First-principles data

silicon carbide (space group I-4m2), neutral antisite Si on the C sublattice, -1.2% biaxial (001) strain, 32-atom supercell, Si-rich conditions by r2SCAN meta-GGA (remark: doubtful: it includes the strain energy of another functional's geometry) => formation enthalpy 3.86 eV
WZ aluminum arsenide, neutral Al self-interstitial, Al-rich environment, 36 atoms per supercell by PBE+D4 (remark: doubtful: it includes the strain energy of another functional's geometry) => formation enthalpy 2.99 eV